DFT results

[r2SCAN meta-GGA] trigonal Pt2Be2Si (space group P3m1, no. 156): net moment = 0.00 μB per atom
[anisotropic Eliashberg theory in PBEsol] Nb2W (space group Cmme): superconducting temperature by anisotropic Eliashberg theory = 7.2 K